Calculated properties

crystal & symmetry & system & theory & remark & result \\
\hline
Cs2Te3 & Cmc21 & F on Te's site, site 8b at 0.25 0.33 0.85 & DD-RSH-CAM & - & transition level above valence band (+1/0) 0.59 eV; transition level below conduction band (+1/0) 0.82 eV; transition level above valence band (0/-1) 0.94 eV; transition level below conduction band (0/-1) 0.47 eV \\
baddeleyite (ZrO$_2$) & - & interstitial chromium atom (Cr$_{i}$) & r²SCAN with HSE06 band edges & further charges may be stable & transition level above valence band (+5/+4) 0.41 eV; transition level below conduction band (+5/+4) 4.80 eV; transition level above valence band (+4/+3) 1.12 eV; transition level below conduction band (+4/+3) 4.08 eV; transition level above valence band (+3/+2) 2.37 eV; transition level below conduction band (+3/+2) 2.84 eV \\
rutile GeO2 & P42/mnm & F on O's site & DD-RSH-CAM & - & transition level above valence band (+1/0) 5.11 eV; transition level below conduction band (+1/0) 0.02 eV \\
CdGeN$_2$ & I-42d & manganese substitutional on germanium (MnGe) & r²SCAN with HSE06 band edges & - & transition level above valence band (+2/+1) 0.48 eV; transition level below conduction band (+2/+1) 1.54 eV; transition level above valence band (+1/0) 1.94 eV; transition level below conduction band (+1/0) 0.08 eV \\